Simulation summary

reaction Al(acac)(CH3)2* → Al(CH3)2* + acac* on Rh(211), acac: acetylacetonate by RPBE//rev-vdW-DF2 (remark: only an estimate, as no saddle converged) => ETS relative to the gas-phase reactant 1.03 eV
reaction N2* → 2 N* on Al-terminated θ-CuAl2(001) by rev-vdW-DF2 (remark: this method missed its lab check) => ETS relative to the gas-phase reactant 0.25 eV
dissociation of adsorbed SiHI3 into adsorbed SiHI2 and I on the Co/Si-terminated CoSi(100) surface by r2SCAN+rVV10//rev-vdW-DF2 (remark: the same calculation in rev-vdW-DF2 missed its lab check; the barrier may be too low, as DFT didn't follow the whole path; it probably has a faster way to split; the slab's lower magnetic state isn't used) => ETS relative to the gas-phase reactant -2.75 eV
the reaction AlH2I* → AlH2* + I* on Al/Ir-terminated IrAl(110) by rev-vdW-DF2 (remark: this method missed its lab check; the barrier may be far too high, as the path may not begin at the reactant's lowest pose; the saddle is mainly another motion than the bond's breaking) => ETS relative to the gas-phase reactant -3.01 eV
MoCl5* → MoCl4* + Cl* on Mo(110) precovered with 7.1 CH3/nm², surface cell area 1.12 nm² by RPBE//rev-vdW-DF2 (remark: the layer rearranges into a higher form than its reference, and a lower one may exist) => ETS relative to the gas-phase reactant 1.53 eV
reaction Ru(PhEt)(chd)* → Ru(cyclo[CH2CHCHCHCHCH])(PhEt)* + H* on Ru(10-15), PhEt: ethylbenzene, chd: 1,3-cyclohexadiene by rev-vdW-DF2 (remark: this method missed its lab check) => ETS relative to the gas-phase reactant -5.25 eV
decomposition of adsorbed CO2 to adsorbed CO and adsorbed O on silicon-terminated tetragonal MoSi2(112) with 12.1 preadsorbed oxygen atoms per square nanometer, surface cell area 1.24 nm² by r2SCAN+rVV10//rev-vdW-DF2 (remark: the same calculation in rev-vdW-DF2 missed its lab check on clean surfaces' barriers; the layer has a lower arrangement that the search missed; the barrier may be too high, as the path starts above the reactants' lowest state; the surface itself rearranges; the layer rearranges into a higher form than its reference, and a lower one may exist; may include a further rebuilding of the surface) => ETS relative to the gas-phase reactant 0.60 eV
reaction TiCl4* → TiCl3* + Cl* on Si-terminated C54-TiSi2(111) precovered with 5.9 Cl per nm², surface cell area 1.36 nm² by rev-vdW-DF2 (remark: this method missed its lab check on clean surfaces' barriers; the surface itself rearranges) => ETS relative to the gas-phase reactant -0.02 eV, transition-state energy relative to that on the clean surface, both referenced to the gas phase 0.50 eV
reaction Ni(iPr-amd)2* → Ni(CH3CH(CH3)NC(CH3)NC(CH3)CH3)(iPr-amd)* + H* on Al/Ni-terminated NiAl(110) precovered with 2.4 CH3 per nm², 1.64 nm² cell, iPr-amd: N,N'-diisopropylacetamidinate by rev-vdW-DF2 (remark: this method missed its lab check on clean surfaces' barriers; the surface itself rearranges) => ETS relative to the gas-phase reactant -1.12 eV
reaction Ni(iPr-amd)2* → Ni(iPr-amd)* + iPr-amd* on Ni/Si-terminated NiSi(111) precovered with 2.6 H per nm², 1.54 nm² cell, iPr-amd: N,N'-diisopropylacetamidinate by rev-vdW-DF2 (remark: this method missed its lab check on clean surfaces' barriers; the layer rearranges into a higher form than its reference, and a lower one may exist) => ETS relative to the gas-phase reactant -3.42 eV, transition-state energy relative to that on the clean surface, both referenced to the gas phase -0.73 eV
reaction HCl* → Cl* + H* on Si-terminated CoSi2(111) precovered with 8.1 Cl per nm², surface cell area 1.12 nm² by rev-vdW-DF2 (remark: this method missed its lab check on clean surfaces' barriers; the barrier may be too high, as the path starts above the reactants' lowest state; the surface itself rearranges) => ETS relative to the gas-phase reactant 1.63 eV, transition-state energy relative to that on the clean surface, both referenced to the gas phase 1.64 eV
reaction tmeda* → CH3N(CH3)CH2CHN(CH3)CH3* + H* on Ni(111), tmeda: tetramethylethylenediamine by RPBE//rev-vdW-DF2 => ETS relative to the gas-phase reactant 0.98 eV
hydrogen transfer from adsorbed SiH3N(C(CH3)(NCH3))(CH3) to the Co(0001) surface leaving adsorbed SiH2N(C(CH3)(NCH3))(CH3) by r2SCAN+rVV10//rev-vdW-DF2 (remark: the same calculation in rev-vdW-DF2 missed its lab check; it probably has a faster way to split; only an estimate, as no saddle converged; a reactant or product has no intact minimum) => ETS relative to the gas-phase reactant -0.41 eV
H loss from adsorbed C2H6 to give C2H5* and H* on β-Mo2N(001) with Mo/N termination by RPBE//rev-vdW-DF2 => ETS relative to the gas-phase reactant 1.17 eV
surface reaction Al(acac)I2(ads) → AlI2(ads) + acac(ads) on CoAl(110) with Al/Co termination, acac: acetylacetonate by rev-vdW-DF2 (remark: this method missed its lab check; the program warned about an electronic state; the barrier may be far too high, as the path may not begin at the reactant's lowest pose) => ETS relative to the gas-phase reactant -1.81 eV
reaction Ir(acac)3* → Ir(CH3C(O)CC(CH3)O)(acac)2* + H* on Ir(111) precovered with 5.0 O per nm², 1.61 nm² cell, acac: acetylacetonate by r2SCAN+rVV10//rev-vdW-DF2 (remark: the same calculation in rev-vdW-DF2 missed its lab check on clean surfaces' barriers; any barrier to entering the layer is left out) => ETS relative to the gas-phase reactant -1.96 eV